DFT-LDA predicts that Cd7HgTe8 (space group Cm) (remark: doubtful: it includes the strain energy of another functional's geometry) has an enthalpy of formation of -0.32 eV atom⁻¹.

SevenNet-l3i5 (machine-learned potential) gives In4PAs2Sb (space group R3m) an enthalpy of formation of -0.18 eV atom⁻¹.

PBE+D3(BJ) predicts that trigonal Al1 B1 P2 (space group P-3m1, no. 164) has an enthalpy of formation of 0.06 eV atom⁻¹.

LAK predicts that rhombohedral Ta3 V8 W1 (space group R3m, no. 160) (remark: doubtful: it includes the strain energy of another functional's geometry) has an enthalpy of formation of -0.12 eV atom⁻¹.

DFT (r2SCAN) gives hexagonal Cu1 Ga2 In1 O4 (space group P-6m2, no. 187) (remark: doubtful: it includes the strain energy of another functional's geometry) an enthalpy of formation of -1.60 eV atom⁻¹.

PET-OMat-S (machine-learned potential) gives In2NTe (space group R-3m) an enthalpy of formation of 0.26 eV atom⁻¹.

DFT-LDA predicts that BiSbS3 (space group Immm) (remark: doubtful: it relaxed to a cell whose proportions differ from the given one's by over 8%) has an enthalpy of formation of -0.19 eV atom⁻¹.

PET-MAD-S 1.6 (machine-learned potential) predicts that rhombohedral ordered CuS0.8Se0.2 (space group R3m, no. 160) has an enthalpy of formation of -0.28 eV atom⁻¹.

DFT (PBE) gives AuCu5Sn6 (space group C2/m) an enthalpy of formation of 0.02 eV atom⁻¹.

DFT (PBEsol) gives cubic Ru1 Si2 (space group Fm-3m, no. 225) an enthalpy of formation of -0.30 eV atom⁻¹. Experiment gives Ru1 Si2 (phase not stated) a formation enthalpy of -0.231 eV/atom (298 K).

WC predicts that monoclinic Br4 Ge1 Pb1 (space group C2/m, no. 12) (remark: doubtful) has an enthalpy of formation of -0.76 eV atom⁻¹.

r²SCAN+rVV10 predicts that orthorhombic Mo1 O6 Se1 (space group Pmn2_1, no. 31) (remark: doubtful: it includes the strain energy of another functional's geometry) has an enthalpy of formation of -1.11 eV atom⁻¹.

PW91 gives tetragonal Ga3 Nb1 (space group I4/mmm, no. 139) an enthalpy of formation of -0.29 eV atom⁻¹.

DFT (PBE) gives triclinic As2 H4 O8 Sr1 (space group P-1, no. 2) an enthalpy of formation of -1.46 eV atom⁻¹.

DFT (PBE) gives rhombohedral BiScO3 (bismuth scandate) (space group R3c, no. 161) an enthalpy of formation of -2.35 eV atom⁻¹.

DFT (PBE) predicts that trigonal ordered Cd0.25Zn0.75S0.5Se0.5 (space group P3m1, no. 156) has an enthalpy of formation of -0.69 eV atom⁻¹.